DFT-r2SCAN predicts that Pt5Cu (C2/m) (remark: metallic, and in good metals electrons carry most of the heat) has a Pugh's ratio B/G of 3.46, a longitudinal elastic wave velocity (v_l) of 4.24 km/s, a transverse acoustic velocity of 1.94 km/s, an average elastic wave velocity v_m of 2.18 km/s, a Debye temperature (Θ_D) of 265 K and a κ_L,min of 0.75 W/(m K).
DFT-r2SCAN predicts that BaScIn (P4/nmm) (remark: metallic, and in good metals electrons carry most of the heat) has a Pugh's ratio B/G of 1.73, a longitudinal elastic wave velocity (v_l) of 3.48 km/s, a transverse acoustic velocity of 1.99 km/s, an average elastic wave velocity v_m of 2.21 km/s, a Debye temperature (Θ_D) of 201 K and a κ_L,min of 0.39 W/(m K).
r2SCAN+rVV10 gives C11H15BF2 (P-1) a Pugh's ratio B/G of 2.29, a longitudinal elastic wave velocity (v_l) of 3.82 km/s, a transverse acoustic velocity of 2.01 km/s, an average elastic wave velocity v_m of 2.24 km/s, a Debye temperature (Θ_D) of 332 K and a κ_L,min of 1.1 W/(m K).
DFT-r2SCAN gives Sr5Ga2Bi (I4/mcm) (remark: metallic, and in good metals electrons carry most of the heat) a Pugh's ratio B/G of 1.48, a longitudinal elastic wave velocity (v_l) of 3.38 km/s, a transverse acoustic velocity of 2.02 km/s, an average elastic wave velocity v_m of 2.23 km/s, a Debye temperature (Θ_D) of 202 K and a κ_L,min of 0.38 W/(m K).
DFT-r2SCAN gives SrRh2GeSi (I4mm) (remark: metallic, and in good metals electrons carry most of the heat) a Pugh's ratio B/G of 1.38, a longitudinal elastic wave velocity (v_l) of 5.02 km/s, a transverse acoustic velocity of 3.05 km/s, an average elastic wave velocity v_m of 3.37 km/s, a Debye temperature (Θ_D) of 379 K and a κ_L,min of 0.88 W/(m K).
DFT-r2SCAN gives Nb2CoB2 (P4/mbm) (remark: metallic, and in good metals electrons carry most of the heat) a Pugh's ratio B/G of 1.47, a longitudinal elastic wave velocity (v_l) of 7.89 km/s, a transverse acoustic velocity of 4.72 km/s, an average elastic wave velocity v_m of 5.22 km/s, a Debye temperature (Θ_D) of 692 K and a κ_L,min of 1.9 W/(m K).
DFT-r2SCAN predicts that Ti6Co5 (Cmmm) (remark: metallic, and in good metals electrons carry most of the heat) has a Pugh's ratio B/G of 2.04, a longitudinal elastic wave velocity (v_l) of 6.11 km/s, a transverse acoustic velocity of 3.33 km/s, an average elastic wave velocity v_m of 3.71 km/s, a Debye temperature (Θ_D) of 458 K and a κ_L,min of 1.2 W/(m K).
DFT-r2SCAN predicts that RbH2PO4·H2O (P21/c) has a Pugh's ratio B/G of 1.62, a longitudinal elastic wave velocity (v_l) of 3.80 km/s, a transverse acoustic velocity of 2.21 km/s, an average elastic wave velocity v_m of 2.45 km/s, a Debye temperature (Θ_D) of 323 K and a κ_L,min of 0.89 W/(m K).
DFT-r2SCAN predicts that CrNiPt3 (Cmcm) (remark: metallic, and in good metals electrons carry most of the heat) has a Pugh's ratio B/G of 2.18, a longitudinal elastic wave velocity (v_l) of 4.68 km/s, a transverse acoustic velocity of 2.50 km/s, an average elastic wave velocity v_m of 2.79 km/s, a Debye temperature (Θ_D) of 344 K and a κ_L,min of 0.93 W/(m K).
DFT-r2SCAN gives Mg2Te3O8 (C2/c) a Pugh's ratio B/G of 1.42, a longitudinal elastic wave velocity (v_l) of 4.46 km/s, a transverse acoustic velocity of 2.69 km/s, an average elastic wave velocity v_m of 2.97 km/s, a Debye temperature (Θ_D) of 362 K and a κ_L,min of 0.92 W/(m K).
DFT-r2SCAN gives Mn4Al13Si4 (F-43m) (remark: metallic, and in good metals electrons carry most of the heat) a Pugh's ratio B/G of 1.42, a longitudinal elastic wave velocity (v_l) of 7.50 km/s, a transverse acoustic velocity of 4.52 km/s, an average elastic wave velocity v_m of 5.00 km/s, a Debye temperature (Θ_D) of 606 K and a κ_L,min of 1.5 W/(m K).
r2SCAN+rVV10 predicts that Ba6Sb3O (Cmc21) (remark: metallic, and in good metals electrons carry most of the heat) has a Pugh's ratio B/G of 3.21, a longitudinal elastic wave velocity (v_l) of 2.77 km/s, a transverse acoustic velocity of 1.30 km/s, an average elastic wave velocity v_m of 1.46 km/s, a Debye temperature (Θ_D) of 123 K and a κ_L,min of 0.24 W/(m K).
r2SCAN+rVV10 predicts that Sr4GeAs4 (P-43n) has a Pugh's ratio B/G of 1.61, a longitudinal elastic wave velocity (v_l) of 4.35 km/s, a transverse acoustic velocity of 2.54 km/s, an average elastic wave velocity v_m of 2.81 km/s, a Debye temperature (Θ_D) of 273 K and a κ_L,min of 0.56 W/(m K).
DFT-r2SCAN gives 6H-perovskite Ba3TmRu2O9 a Pugh's ratio B/G of 2.17, a longitudinal elastic wave velocity (v_l) of 5.52 km/s, a transverse acoustic velocity of 2.95 km/s, an average elastic wave velocity v_m of 3.29 km/s, a Debye temperature (Θ_D) of 404 K and a κ_L,min of 1.1 W/(m K).
DFT-r2SCAN gives Mg5Ag4Zn (P4/mmm) (remark: metallic, and in good metals electrons carry most of the heat) a Pugh's ratio B/G of 2.06, a longitudinal elastic wave velocity (v_l) of 4.42 km/s, a transverse acoustic velocity of 2.40 km/s, an average elastic wave velocity v_m of 2.68 km/s, a Debye temperature (Θ_D) of 305 K and a κ_L,min of 0.75 W/(m K).
DFT-r2SCAN gives Zr2V3Si4 (P21/c) (remark: metallic, and in good metals electrons carry most of the heat) a Pugh's ratio B/G of 1.44, a longitudinal elastic wave velocity (v_l) of 7.82 km/s, a transverse acoustic velocity of 4.70 km/s, an average elastic wave velocity v_m of 5.20 km/s, a Debye temperature (Θ_D) of 629 K and a κ_L,min of 1.6 W/(m K).